An O atom (of a hydroxyl; neighbours Ga at 1.85 Å (which has 4 O), In at 2.11 Å (5 O); H at 1.020 Å; 1.02 Å from the defect) at interstitial H (charge +1; as a hydroxyl; nearest metals In at 2.4 Å, Ga at 2.5 Å, Ga at 2.6 Å, Ga at 2.8 Å and Ga at 3.0 Å) in amorphous InGaZnO_x (In/Ga/Zn molar ratio 1/4/1) (broadened by 1 eV, energy scale aligned to the experimental peak of ZnO) was studied in r²SCAN with half a core hole (remark: not checked against measurements; a learned potential made the glass), where its peak cross-section of the O K-edge absorption (1st of 3 peaks) equals 0.92 Mb, its peak cross-section of the O K-edge absorption (2nd of 3 peaks) equals 1.42 Mb and its peak cross-section of the O K-edge absorption (3rd of 3 peaks) equals 0.99 Mb. Within r²SCAN with half a core hole, an O atom (neighbours Ga at 1.86 Å (which has 4 O), Ga at 1.86 Å (4 O), Ga at 1.97 Å (4 O); 2.4 Å from the defect) at an O vacancy (charge 0; the missing O was bonded to 3 Ga; nearest metals Ga at 1.4 Å, Ga at 1.6 Å, Ga at 2.0 Å, Ga at 2.8 Å and Zn at 3.1 Å) in Ga-Zn-O in the amorphous phase (Ga:Zn at. ratio 5:1) (broadened by 1 eV, energy scale aligned to the experimental peak of ZnO) (remark: not checked against measurements; a learned potential made the glass) is found to have a peak cross-section of the O K-edge absorption (1st of 3 peaks) of 1.10 Mb, a peak cross-section of the O K-edge absorption (2nd of 3 peaks) of 1.18 Mb and a peak cross-section of the O K-edge absorption (3rd of 3 peaks) of 0.57 Mb. An O atom (neighbours Zn at 1.95 Å (which has 5 O), In at 2.02 Å (5 O), In at 2.34 Å (6 O); 1.89 Å from the defect) at an O vacancy (charge +2; the missing O was bonded to 3 In and 1 Ga; nearest metals In at 2.1 Å, In at 2.5 Å, In at 2.5 Å, Ga at 2.8 Å and Ga at 3.7 Å) in amorphous InGaZnO_x (In/Ga/Zn molar ratio 3/2/1) (broadened by 1 eV, energy scale aligned to the experimental peak of ZnO) was studied in r²SCAN with half a core hole (remark: not checked against measurements; a learned potential made the glass), where its peak cross-section of the O K-edge absorption (1st of 3 peaks) equals 1.04 Mb, its peak cross-section of the O K-edge absorption (2nd of 3 peaks) equals 0.62 Mb and its peak cross-section of the O K-edge absorption (3rd of 3 peaks) equals 0.65 Mb. Within r²SCAN with a full core hole, an O atom (neighbours Zn at 1.93 Å (which has 4 O), Zn at 2.05 Å (4 O), Zn at 2.05 Å (4 O), Zn at 2.10 Å (5 O)) in amorphous In-Zn oxide (In:Zn = 1:2) (defect-free, quenched sample 3, rearranged to a lower form, 1 eV broadening, energy scale calibrated to ZnO's measured peak) (remark: not checked against measurements; a learned potential made the glass) is found to have a peak cross-section of the O K-edge absorption (1st of 2 peaks) of 0.95 Mb and a peak cross-section of the O K-edge absorption (2nd of 2 peaks) of 0.56 Mb. Within r²SCAN with a full core hole, an O atom (neighbours Zn at 1.87 Å (which has 4 O), Ga at 1.93 Å (5 O), In at 2.09 Å (5 O)) in amorphous InGaZnO4 (cooled at 3 K/ps) (defect-free, quenched sample 5, 1 eV broadening, energy scale calibrated to ZnO's measured peak) (remark: not checked against measurements; a learned potential made the glass) is found to have a peak cross-section of the O K-edge absorption (1st of 4 peaks) of 0.94 Mb, a peak cross-section of the O K-edge absorption (2nd of 4 peaks) of 0.77 Mb, a peak cross-section of the O K-edge absorption (3rd of 4 peaks) of 0.47 Mb and a peak cross-section of the O K-edge absorption (4th of 4 peaks) of 0.45 Mb. Within LAK with a full core hole on r²SCAN geometries, an O atom (neighbours Ga at 1.85 Å (which has 5 O), Ga at 1.85 Å (4 O), Ga at 1.98 Å (5 O)) in amorphous In-Ga oxide (In:Ga = 1:2) (defect-free, quenched sample 2, 1 eV broadening, energy scale calibrated to ZnO's measured peak) (remark: not checked against measurements; a learned potential made the glass) is found to have a peak cross-section of the O K-edge absorption (1st of 4 peaks) of 1.20 Mb, a peak cross-section of the O K-edge absorption (2nd of 4 peaks) of 0.98 Mb, a peak cross-section of the O K-edge absorption (3rd of 4 peaks) of 0.63 Mb and a peak cross-section of the O K-edge absorption (4th of 4 peaks) of 0.33 Mb. Within r²SCAN with a full core hole, an O atom (neighbours Ga at 1.88 Å (which has 4 O), Ga at 1.91 Å (4 O), Zn at 1.91 Å (3 O); 2.35 Å from the defect) at an O vacancy (charge +2; the missing O was bonded to 1 Ga and 3 Zn; nearest metals Ga at 2.1 Å, Zn at 2.2 Å, Zn at 2.3 Å, Zn at 2.4 Å and Zn at 3.7 Å) in Ga-Zn-O in the amorphous phase (Ga:Zn at. ratio 1:1) (broadened by 1 eV, energy scale aligned to the experimental peak of ZnO) (remark: not checked against measurements; a learned potential made the glass) is found to have a peak cross-section of the O K-edge absorption (1st of 3 peaks) of 1.00 Mb, a peak cross-section of the O K-edge absorption (2nd of 3 peaks) of 0.63 Mb and a peak cross-section of the O K-edge absorption (3rd of 3 peaks) of 0.59 Mb. An O atom (neighbours Zn at 1.92 Å (which has 4 O), In at 2.07 Å (5 O), In at 2.10 Å (6 O), In at 2.42 Å (6 O); 1.86 Å from the defect) at an O vacancy (charge +2; the missing O was bonded to 3 In and 1 Zn; nearest metals Zn at 1.9 Å, In at 2.3 Å, In at 2.6 Å, In at 2.7 Å and In at 3.2 Å) in amorphous In-Zn oxide (In:Zn = 2:1) (1 eV broadening, energy scale calibrated to ZnO's measured peak) was studied in LAK with a full core hole on r²SCAN geometries (remark: not checked against measurements; a learned potential made the glass), where its peak cross-section of the O K-edge absorption (1st of 3 peaks) equals 1.16 Mb, its peak cross-section of the O K-edge absorption (2nd of 3 peaks) equals 0.62 Mb and its peak cross-section of the O K-edge absorption (3rd of 3 peaks) equals 0.42 Mb. Within r²SCAN with a full core hole, an O atom (neighbours In at 2.10 Å (which has 5 O), In at 2.14 Å (5 O), In at 2.18 Å (5 O); 2.86 Å from the defect) at an O vacancy (charge +2; the missing O was bonded to 4 In; nearest metals In at 2.2 Å, In at 2.4 Å, In at 2.7 Å, In at 2.7 Å and In at 3.3 Å) in amorphous In-Ga oxide (In:Ga = 3:1) (1 eV broadening, energy scale calibrated to ZnO's measured peak) (remark: not checked against measurements; a learned potential made the glass; includes a lasting rearrangement of the glass) is found to have a peak cross-section of the O K-edge absorption (1st of 3 peaks) of 0.90 Mb, a peak cross-section of the O K-edge absorption (2nd of 3 peaks) of 0.73 Mb and a peak cross-section of the O K-edge absorption (3rd of 3 peaks) of 0.78 Mb. Within r²SCAN with a full core hole, an O atom (neighbours Ga at 1.81 Å (which has 4 O), Ga at 1.85 Å (4 O), Zn at 2.00 Å (4 O)) in amorphous Ga-Zn oxide (Ga:Zn = 2:1) (defect-free, quenched sample 7, 1 eV broadening, energy scale calibrated to ZnO's measured peak) (remark: not checked against measurements; a learned potential made the glass) is found to have a peak cross-section of the O K-edge absorption (1st of 2 peaks) of 1.13 Mb and a peak cross-section of the O K-edge absorption (2nd of 2 peaks) of 0.36 Mb. Within r²SCAN with half a core hole, an O atom (neighbours Ga at 1.87 Å (which has 4 O), Ga at 1.95 Å (4 O), Zn at 2.07 Å (4 O), Zn at 2.16 Å (4 O); 2.89 Å from the defect) at an O vacancy (charge +2; the missing O was bonded to 3 Zn; nearest metals Zn at 2.1 Å, Zn at 2.7 Å, Zn at 2.7 Å, Ga at 3.2 Å and Zn at 3.3 Å) in Ga-Zn-O in the amorphous phase (Ga:Zn at. ratio 1:2) (broadened by 1 eV, energy scale aligned to the experimental peak of ZnO) (remark: not checked against measurements; a learned potential made the glass; includes a lasting rearrangement of the glass) is found to have a peak cross-section of the O K-edge absorption (1st of 4 peaks) of 1.32 Mb, a peak cross-section of the O K-edge absorption (2nd of 4 peaks) of 1.20 Mb, a peak cross-section of the O K-edge absorption (3rd of 4 peaks) of 0.78 Mb and a peak cross-section of the O K-edge absorption (4th of 4 peaks) of 0.52 Mb. An O atom (neighbours Zn at 1.95 Å (which has 4 O), Zn at 1.96 Å (4 O), Zn at 1.96 Å (4 O), In at 2.39 Å (6 O)) in amorphous InGaZnO_x (In/Ga/Zn molar ratio 2/1/3) (pristine, quenched model 3, 1 eV broadening, energies calibrated against the measured ZnO peak) was studied in r²SCAN with half a core hole (remark: not checked against measurements; a learned potential made the glass), where its peak cross-section of the O K-edge absorption (1st of 3 peaks) equals 0.99 Mb, its peak cross-section of the O K-edge absorption (2nd of 3 peaks) equals 1.03 Mb and its peak cross-section of the O K-edge absorption (3rd of 3 peaks) equals 0.47 Mb. An O atom (neighbours Zn at 1.97 Å (which has 4 O), In at 2.07 Å (6 O), Zn at 2.08 Å (4 O), In at 2.31 Å (6 O)) in In-Zn-O in the amorphous phase (In:Zn at. ratio 1:1) (pristine, quenched model 5, 1 eV broadening, energies calibrated against the measured ZnO peak) was studied in r²SCAN with half a core hole (remark: not checked against measurements; a learned potential made the glass), where its peak cross-section of the O K-edge absorption (1st of 2 peaks) equals 0.97 Mb and its peak cross-section of the O K-edge absorption (2nd of 2 peaks) equals 1.07 Mb. Within LAK with a full core hole on r²SCAN geometries, an O atom (neighbours Ga at 1.82 Å (which has 4 O), Ga at 1.86 Å (5 O), In at 2.09 Å (5 O)) in In-Ga-O in the amorphous phase (In:Ga at. ratio 1:1) (pristine, quenched model 6, 1 eV broadening, energies calibrated against the measured ZnO peak) (remark: not checked against measurements; a learned potential made the glass) is found to have a peak cross-section of the O K-edge absorption (1st of 3 peaks) of 1.36 Mb, a peak cross-section of the O K-edge absorption (2nd of 3 peaks) of 1.05 Mb and a peak cross-section of the O K-edge absorption (3rd of 3 peaks) of 0.30 Mb. Within r²SCAN with half a core hole, an O atom (neighbours Ga at 1.94 Å (which has 4 O), In at 2.22 Å (5 O), In at 2.22 Å (5 O), In at 2.30 Å (6 O); 1.67 Å from the defect) at an O vacancy (charge +2; the missing O was bonded to 2 In, 1 Ga and 1 Zn; nearest metals In at 2.0 Å, Ga at 2.1 Å, In at 2.6 Å, Zn at 2.8 Å and Zn at 3.2 Å) in amorphous InGaZnO_x (In/Ga/Zn molar ratio 3/1/2) (broadened by 1 eV, energy scale aligned to the experimental peak of ZnO) (remark: not checked against measurements; a learned potential made the glass; includes a lasting rearrangement of the glass) is found to have a peak cross-section of the O K-edge absorption (1st of 3 peaks) of 1.15 Mb, a peak cross-section of the O K-edge absorption (2nd of 3 peaks) of 1.10 Mb and a peak cross-section of the O K-edge absorption (3rd of 3 peaks) of 0.92 Mb. An O atom (neighbours Ga at 1.82 Å (which has 4 O), Zn at 1.90 Å (4 O), In at 2.18 Å (5 O); 3.05 Å from the defect) at an O vacancy (charge 0; the missing O was bonded to 2 Ga and 1 Zn; nearest metals Ga at 1.7 Å, Ga at 1.7 Å, Zn at 2.8 Å, Ga at 3.2 Å and Ga at 3.3 Å) in amorphous InGaZnO_x (In/Ga/Zn molar ratio 1/3/2) (broadened by 1 eV, energy scale aligned to the experimental peak of ZnO) was studied in LAK with a full core hole on r²SCAN geometries (remark: not checked against measurements; a learned potential made the glass), where its peak cross-section of the O K-edge absorption (1st of 2 peaks) equals 0.88 Mb and its peak cross-section of the O K-edge absorption (2nd of 2 peaks) equals 0.94 Mb. An O atom (neighbours Ga at 1.81 Å (which has 4 O), Zn at 1.91 Å (4 O), Zn at 2.01 Å (4 O)) in Ga-Zn-O in the amorphous phase (Ga:Zn at. ratio 1:5) (pristine, quenched model 2, 1 eV broadening, energies calibrated against the measured ZnO peak) was studied in r²SCAN with a full core hole (remark: not checked against measurements; a learned potential made the glass), where its peak cross-section of the O K-edge absorption (1st of 2 peaks) equals 1.20 Mb and its peak cross-section of the O K-edge absorption (2nd of 2 peaks) equals 0.38 Mb. Within r²SCAN with a full core hole, an O atom (neighbours Ga at 1.84 Å (which has 4 O), Zn at 2.02 Å (4 O), In at 2.04 Å (5 O)) in amorphous InGaZnO_x (In/Ga/Zn molar ratio 2/3/1) (pristine, quenched model 1, 1 eV broadening, energies calibrated against the measured ZnO peak) (remark: not checked against measurements; a learned potential made the glass) is found to have a peak cross-section of the O K-edge absorption (1st of 3 peaks) of 0.99 Mb, a peak cross-section of the O K-edge absorption (2nd of 3 peaks) of 0.60 Mb and a peak cross-section of the O K-edge absorption (3rd of 3 peaks) of 0.56 Mb. Within r²SCAN with half a core hole, an O atom (of a hydroxyl; neighbours Zn at 1.94 Å (which has 4 O), Zn at 2.14 Å (5 O), Zn at 2.16 Å (4 O); H at 0.967 Å; 0.97 Å from the defect) at interstitial H (charge +1; as a hydroxyl; nearest metals Zn at 2.5 Å, Zn at 2.6 Å, Zn at 2.6 Å, Zn at 2.9 Å and Zn at 3.0 Å) in amorphous In-Ga-Zn oxide (In:Ga:Zn = 1:1:2) (1 eV broadening, energy scale calibrated to ZnO's measured peak) (remark: not checked against measurements; a learned potential made the glass; includes a lasting rearrangement of the glass) is found to have a peak cross-section of the O K-edge absorption (1st of 3 peaks) of 1.50 Mb, a peak cross-section of the O K-edge absorption (2nd of 3 peaks) of 0.73 Mb and a peak cross-section of the O K-edge absorption (3rd of 3 peaks) of 0.70 Mb. An O atom (neighbours Zn at 2.01 Å (which has 4 O), Ga at 2.17 Å (5 O), In at 2.18 Å (6 O), In at 2.27 Å (6 O)) in amorphous In-Ga-Zn oxide (In:Ga:Zn = 2:1:2) (defect-free, quenched sample 5, 1 eV broadening, energy scale calibrated to ZnO's measured peak) was studied in r²SCAN with half a core hole (remark: not checked against measurements; a learned potential made the glass), where its peak cross-section of the O K-edge absorption (1st of 3 peaks) equals 1.10 Mb, its peak cross-section of the O K-edge absorption (2nd of 3 peaks) equals 0.98 Mb and its peak cross-section of the O K-edge absorption (3rd of 3 peaks) equals 0.97 Mb.